* ordered MgTe0.75S0.25 (Pmn21): r²SCAN+rVV10 and r²SCAN elastic constant (C11) 64.0 GPa, elastic constant (C12) 36.3 GPa, elastic constant (C13) 30.3 GPa, elastic constant (C22) 63.5 GPa, elastic constant (C23) 30.2 GPa, elastic constant (C33) 68.9 GPa
* Rb2SnO2 (rubidium tin oxide) (P212121): r2SCAN meta-GGA elastic constant (C11) 47.8 GPa, elastic constant (C12) 11.2 GPa, elastic constant (C13) 5.0 GPa, elastic constant (C22) 41.9 GPa, elastic constant (C23) 8.9 GPa, elastic constant (C33) 37.7 GPa
* kesterite silver zinc tin sulfide: r2SCAN meta-GGA elastic constant (C16) -0.6 GPa
* HfTi2Ni4Sb4 (hafnium titanium nickel antimonide) (I-42m): r2SCAN meta-GGA elastic constant (C11) 220 GPa, elastic constant (C12) 79.9 GPa, elastic constant (C13) 78.9 GPa, elastic constant (C33) 204 GPa, elastic constant (C44) 67.5 GPa, elastic constant (C66) 75.0 GPa
* NbCa2O3N (Cmc21): r2SCAN meta-GGA elastic constant (C44) 52.6 GPa, elastic constant (C55) 61.4 GPa, elastic constant (C66) 60.9 GPa
* As2SO6 (P21212): r²SCAN+rVV10 and r²SCAN elastic constant (C11) 65.5 GPa, elastic constant (C12) 35.6 GPa, elastic constant (C13) 6.1 GPa, elastic constant (C22) 54.8 GPa, elastic constant (C23) 17.0 GPa, elastic constant (C33) 38.0 GPa
* selenium monosulfide (SeS) (P212121): r²SCAN+rVV10 and r²SCAN elastic constant (C11) 28.9 GPa, elastic constant (C12) 8.2 GPa, elastic constant (C13) 6.1 GPa, elastic constant (C22) 21.5 GPa, elastic constant (C23) 10.1 GPa, elastic constant (C33) 17.3 GPa
* Sr2V3O9 (strontium vanadium oxide) (Cc): r²SCAN+U and HSE06 elastic constant (C44) 34.0 GPa, elastic constant (C55) 60.1 GPa, elastic constant (C66) 27.9 GPa, elastic constant (C15) -17.8 GPa, elastic constant (C25) 2.3 GPa, elastic constant (C35) -7.4 GPa
* Ag2BiO3 (Pnn2): r2SCAN meta-GGA elastic constant (C44) 18.9 GPa, elastic constant (C55) 1.7 GPa, elastic constant (C66) 19.4 GPa
* NbMnLaCaO6 (Pc): r²SCAN+U and HSE06 elastic constant (C46) 0.7 GPa
* InNb3P6O24 (R3): r2SCAN meta-GGA elastic constant (C15) 0.3 GPa
* ZnFeO5P (Cc): r²SCAN+U and HSE06 elastic constant (C44) 58.5 GPa, elastic constant (C55) 61.2 GPa, elastic constant (C66) 43.8 GPa, elastic constant (C15) 22.8 GPa, elastic constant (C25) -19.3 GPa, elastic constant (C35) -12.4 GPa